Simulation summary

At the r2SCAN ΔSCF on r2SCAN+rVV10 geometries level, a C atom (in C2H5S; bonded to 3 H and C) of the adsorbed product of the step OH* + EtSH → SEt* + H2O on OH-terminated α-cristobalite SiO₂(101) bearing 4.9 single Si–OH groups per square nanometer (adsorbed at an areal density of 0.61/nm²) (remark: its lab check passed, but had no case like this; the product may have lower forms) shows a C 1s binding energy (referenced to the vacuum level of the adsorbate-free surface, calibrated to one measured line) of 290.42 eV.